DFT results

crystal	system	theory	remark	result
amorphous SiO2 with 4.1 OH per 100 Å² of surface	tricarbonyl(trimethylenemethane)ruthenium adsorbed on a full inhibitor layer of phenylphosphonic acid (bound by PhPO3H2 + OH* → PC6H6O3* + H2O; 3.4 per nm²), less one molecule per cell,, 1.45 nm² cell	transition-state theory on rev-vdW-DF2//r²SCAN+rVV10	not checked against measurements; one patch of a glass that a learned potential made; the slab has a lower form; with estimated vibrations	activation energy of non-dissociative desorption at 250 °C (Arrhenius) 0.63 eV; log10 of the rate coefficient for molecular desorption in s⁻¹ at 150 °C 10.1; log10 of the rate coefficient for molecular desorption in s⁻¹ at 250 °C 11.5; log10 of the rate coefficient for molecular desorption in s⁻¹ at 350 °C 12.5
TiN(111) + 1 ML O (next-layer N sites) + 1/3 ML H (on O)	bis(ethylcyclopentadienyl)ruthenium adsorbed on a full inhibitor layer of 3-hexyne (bound by hexyne + H* → C6H11*; 3.1 per nm²), less one molecule per cell,, 1.62 nm² cell	transition-state theory on r²SCAN+rVV10	not checked against measurements; with estimated vibrations	log10 of the rate coefficient for molecular desorption in s⁻¹ at 150 °C 12.4
amorphous HfO2 with 6.7 OH per 100 Å² of surface	reaction CoCp2 → Co(C5H5)* + C5H5* (CoCp2 = bis(cyclopentadienyl)cobalt), 1.19 nm² cell	r²SCAN+rVV10	a structure isn't fully relaxed; its electronic state is in doubt; one patch of a glass that a learned potential made	final-state (FS) bond length of the new Co–O bond 2.01 angstrom; final-state (FS) bond length of the new C–Hf bond 2.49 angstrom
bare Ru(0001) surface	reaction HfCl4 → HfCl3* + Cl* at a full inhibitor layer of p-toluidine (bound by toluidine → C7H8N* + ½ H2; 1.9 per nm²), 1.57 nm² cell, gas at 10 Pa	transition-state theory on optB88-vdW//r²SCAN+rVV10	not checked against measurements; an unconfirmed saddle; the inhibitors move aside, over an unknown barrier; the top may be a constrained point on the way into the layer; with estimated vibrations	log10 of the rate constant from the adsorbed state in s⁻¹ at 250 °C 10.3; log10(k_rev/s⁻¹) at 250 °C 6.9; log10 of the forward rate per site in s⁻¹ at 250 °C, ignoring the reverse reaction 4.1
clean Cu(111) versus clean amorphous HfO2	initial uptake of tetrakis(tert-butoxo)hafnium with no inhibitor, precursor at 10 Pa	transition-state theory on rev-vdW-DF2//r²SCAN+rVV10 (no better than guessing on published processes)	this method missed its lab check on sticking probabilities; first steps on ideal surfaces, not a film's selectivity; one patch of a glass that a learned potential made; this approach missed its lab check on selectivity; uptake on bare HfO2 may be too high	log10 uptake-rate ratio, Cu(111) vs. bare HfO2, at 150 °C -5.1
bare Cu(111) surface	tricarbonyl(trimethylenemethane)ruthenium adsorbed on a full inhibitor layer of isopropanol (bound by iPrOH → C3H7O* + ½ H2; 3.4 per nm²), 1.48 nm² cell	r²SCAN+rVV10	-	closest O···Cu contact, O of the molecule to Cu of the surface 3.18 angstrom; precursor Ru height above the top non-hydrogen atom of the undisturbed layer 2.8 angstrom; net Bader charge on the adsorbed molecule -0.03 e
bare W(110)	reaction C7H18NSi* + H2O → SiMe3(NEt2) + OH* at a full inhibitor layer of (diethylamino)trimethylsilane (bound by SiMe3(NEt2) → SiC7H18N* + ½ H2; 2.0 per nm²), 1.48 nm² cell	RPBE//r²SCAN+rVV10	r2SCAN+rVV10 missed its lab check on layers' densities and losses	activation barrier from the adsorbed state 0.80 eV; transition-state energy relative to the separated reactants 1.19 eV; reaction energy with the products still adsorbed, referenced to the separated reactants -1.41 eV; reaction energy including product desorption, relative to the separated reactants -2.44 eV; ΔE_r for non-interacting reactants going to non-interacting products, with the surface annealed -2.43 eV; energy required to desorb the gaseous product -1.03 eV
amorphous Si3N4 with 4.3 NH2 and 4.3 NH per nm²	reaction [C2H5S2]* + Ru(tmm)(CO)3 → [C2H5S2]Ru(tmm)(CO)2* + CO (Ru(tmm)(CO)3 = tricarbonyl(trimethylenemethane)ruthenium) at a full inhibitor layer of 1,2-ethanedithiol (bound by ethanedithiol + NH2* → C2H5S2* + NH3; 3.4 per nm²), less one molecule per cell,, 1.16 nm² cell	HSE06-D3(BJ)//r²SCAN+rVV10	not checked against measurements; its edge-sharing tetrahedra may be unusually reactive; one patch of a glass that a learned potential made; the reference layer relaxed to a lower form; the slab has a lower form	reaction energy with the products still adsorbed, referenced to the separated reactants 0.20 eV; reaction energy including product desorption, relative to the separated reactants 0.36 eV
amorphous WO3 with 4.1 OH/nm² (model of the native oxide on W)	reaction C6H11* + H2O → C6H12O + H* at a full inhibitor layer of 3-hexyne (bound by hexyne + H* → C6H11*; 2.7 per nm²), 1.46 nm² cell	optB88-vdW//r²SCAN+rVV10	r2SCAN+rVV10 missed its lab check on layers' densities and losses; an approximate top, which may be no true saddle; one patch of a glass that a learned potential made	activation barrier from the adsorbed state 2.19 eV; transition-state energy relative to the separated reactants 1.73 eV